- Fe₂Mo₂O₇ in Fdd2: PBE+U length of lattice vector a 8.076 Å, length of lattice vector b 21.46 Å, c-axis length 7.098 Å